DFT-r2SCAN predicts that Ce₂CdN₂Se₂ (P4₂/nmc) has an electron effective mass of 17.00 mₑ. DFT-r2SCAN gives RbSnO(AsO₄) (Pna2₁) an electron effective mass of 0.40 mₑ. r2SCAN+rVV10 gives K3Tm2BiTe6 (C2/m) an electron effective mass of 1.00 mₑ. r2SCAN+rVV10 gives gallium telluride (C2/m) an electron effective mass of 0.29 mₑ.